| crystal | space group | theory | result | experiment |
|---|---|---|---|---|
| Bi<sub>2</sub>LuO<sub>4</sub>F | #12 | DFT-r2SCAN | density 9.745 g/cm³; mean distance to the nearest neighbour 2.297 Å; lattice constant a 10.80 Å; lattice constant b 3.458 Å; lattice constant c 6.792 Å; β of the conventional cell 114.7 ° | - |
| BeLiVO<sub>4</sub> (beryllium lithium vanadium oxide) | #82 | DFT-r2SCAN | density 2.823 g/cm³; mean distance to the nearest neighbour 1.696 Å; lattice constant a 4.492 Å; lattice constant c 7.630 Å; mean distance from the Li site to its 4 nearest neighbours 2.035 Å | - |
| VSe<sub>2</sub> (vanadium selenide) | #62 | DFT-PBEsol | density 6.709 g/cm³; mean distance to the nearest neighbour 2.533 Å; lattice constant a 6.889 Å; lattice constant b 3.446 Å; lattice constant c 8.711 Å; mean distance from the V site to its 9 nearest neighbours 2.762 Å | - |
| LiAsF<sub>6</sub> | #225 | DFT-r2SCAN | density 3.083 g/cm³; mean distance to the nearest neighbour 1.770 Å; lattice constant a 7.500 Å; mean distance from the As site to its 6 nearest neighbours 1.734 Å | - |
| A-type La<sub>2</sub>O<sub>3</sub> | - | DFT-HSE06 | density 6.625 g/cm³; mean distance to the nearest neighbour 2.430 Å; lattice constant a 3.919 Å; lattice constant c 6.139 Å; mean distance from La to its 6 nearest neighbours 2.494 Å | density = 6.51 g/cm³ (theoretical full density), a = 3.94, c = 6.14 Å (D5_2 type) |
| Mg3SSeTe | Imm2 | DFT-r2SCAN | density 3.164 g/cm³; mean distance to the nearest neighbour 2.567 Å; lattice constant a 4.279 Å; lattice constant b 4.282 Å; lattice constant c 17.85 Å; mean distance from the Mg site to its 4 nearest neighbours 2.611 Å | - |
| Sc<sub>3</sub>AlAsS<sub>3</sub> | #71 | DFT-r2SCAN | density 3.755 g/cm³; mean distance to the nearest neighbour 2.605 Å; lattice constant a 5.209 Å; lattice constant b 5.308 Å; lattice constant c 10.65 Å; mean distance from Sc to its 6 nearest neighbours 2.647 Å | - |
| ordered Na<sub>0.5</sub>Rb<sub>0.5</sub>TaS<sub>2</sub> | #164 | DFT-r2SCAN | density 6.446 g/cm³; mean distance to the nearest neighbour 2.630 Å; lattice constant a 3.426 Å; lattice constant c 15.17 Å; mean distance from the Rb site to its 6 nearest neighbours 3.207 Å | - |
| HfPdSi (hafnium palladium silicide) | #12 | DFT-r2SCAN | density 10.77 g/cm³; mean distance to the nearest neighbour 2.498 Å; lattice constant a 9.642 Å; lattice constant b 3.804 Å; lattice constant c 6.553 Å; β of the conventional cell 126.6 ° | - |
| Au2P2Se3S | Cm | r2SCAN+D3(BJ) | density 6.328 g/cm³; mean distance to the nearest neighbour 2.210 Å; lattice constant a 10.78 Å; lattice constant b 6.707 Å; lattice constant c 6.178 Å; β of the conventional cell 121.6 ° | - |
| YHfIrZn | F-43m | DFT-r2SCAN | density 11.35 g/cm³; mean distance to the nearest neighbour 2.922 Å; lattice constant a 6.748 Å; mean distance from the Hf site to its 8 nearest neighbours 2.922 Å | - |
| VP<sub>2</sub> (vanadium phosphide) | #191 | DFT-r2SCAN | density 4.846 g/cm³; mean distance to the nearest neighbour 2.460 Å; lattice constant a 4.261 Å; lattice constant c 2.460 Å; mean distance from the P site to its 3 nearest neighbours 2.460 Å | VP2 (C2/m): density = 4.557 g/cm³ (X-ray) |
| ordered Mg<sub>0.25</sub>Cd<sub>0.5</sub>Zn<sub>0.25</sub>S | #25 | DFT-r2SCAN | density 3.971 g/cm³; mean distance to the nearest neighbour 2.419 Å; lattice constant a 4.018 Å; lattice constant b 8.058 Å; lattice constant c 5.717 Å; mean distance from the S site to its 4 nearest neighbours 2.470 Å | - |
| ordered Sr<sub>0.5</sub>Ca<sub>0.5</sub>Au | #225 | DFT-r2SCAN | density 8.456 g/cm³; mean distance to the nearest neighbour 3.216 Å; lattice constant a 7.427 Å; mean distance from the Au site to its 8 nearest neighbours 3.216 Å | - |
| ordered In<sub>0.5</sub>Ga<sub>0.5</sub>S | #5 | DFT-PBEsol | density 3.987 g/cm³; mean distance to the nearest neighbour 2.444 Å; lattice constant a 10.66 Å; lattice constant b 5.936 Å; lattice constant c 7.031 Å; β of the conventional cell 111.4 ° | - |
| ordered Hf<sub>0.5</sub>Ti<sub>1.5</sub>MoPt | #107 | DFT-r2SCAN | density 11.56 g/cm³; mean distance to the nearest neighbour 2.734 Å; lattice constant a 4.549 Å; lattice constant c 12.55 Å; mean distance from Hf to its 14 nearest neighbours 2.961 Å; mean distance from Ti to its 14 nearest neighbours 2.943 Å | - |
| K<sub>2</sub>SbO<sub>3</sub>F | #107 | DFT-HSE06 | density 4.198 g/cm³; mean distance to the nearest neighbour 2.185 Å; lattice constant a 3.928 Å; lattice constant c 13.69 Å; mean distance from the Sb site to its 6 nearest neighbours 1.982 Å | - |
| Sn<sub>4</sub>PN<sub>7</sub> | #146 | DFT-r2SCAN | density 6.858 g/cm³; mean distance to the nearest neighbour 1.744 Å; lattice constant a 7.492 Å; lattice constant c 9.024 Å; mean distance from N to its nearest neighbour 1.512 Å; mean distance from P to its nearest neighbour 1.696 Å | - |
| LaYLuAlO<sub>6</sub> | #146 | DFT-r2SCAN | density 7.018 g/cm³; mean distance to the nearest neighbour 2.028 Å; lattice constant a 5.645 Å; lattice constant c 13.52 Å; mean distance from Y to its 6 nearest neighbours 2.342 Å; mean distance from La to its 6 nearest neighbours 2.581 Å | - |
| RbKNa<sub>4</sub>H<sub>6</sub> (rubidium potassium sodium hydride) | #12 | DFT-r2SCAN | density 1.729 g/cm³; mean distance to the nearest neighbour 2.395 Å; lattice constant a 6.059 Å; lattice constant b 11.94 Å; lattice constant c 6.059 Å; β of the conventional cell 102.7 ° | - |
| ordered SrPdSb<sub>0.75</sub>As<sub>0.25</sub> | #44 | DFT-r2SCAN | density 6.346 g/cm³; mean distance to the nearest neighbour 2.812 Å; lattice constant a 4.472 Å; lattice constant b 18.42 Å; lattice constant c 7.728 Å; mean distance from Sb to its 3 nearest neighbours 2.604 Å | - |
| CdSnZn<sub>2</sub>Te<sub>4</sub> (cadmium tin zinc telluride) | #82 | DFT-r2SCAN | density 5.316 g/cm³; mean distance to the nearest neighbour 2.735 Å; lattice constant a 6.583 Å; lattice constant c 12.57 Å; mean distance from the Sn site to its 4 nearest neighbours 3.081 Å | - |
| CoPtSi (cobalt platinum silicide) | #216 | DFT-r2SCAN | density 11.47 g/cm³; mean distance to the nearest neighbour 2.367 Å; lattice constant a 5.467 Å; mean distance from the Co site to its 4 nearest neighbours 2.367 Å | - |
| Sc<sub>6</sub>Pd<sub>3</sub>LiAg<sub>2</sub> intermetallic | #71 | DFT-r2SCAN | density 5.999 g/cm³; mean distance to the nearest neighbour 2.858 Å; lattice constant a 4.701 Å; lattice constant b 6.747 Å; lattice constant c 14.17 Å; mean distance from Ag to its 8 nearest neighbours 2.899 Å | - |